DFT results

| Formula | Symmetry | Functional | Magnetic moment per atom [μB/atom] |
|---|---|---|---|
| Sr2InIrO6 | P21/c | DFT (r2SCAN) | 0.00 |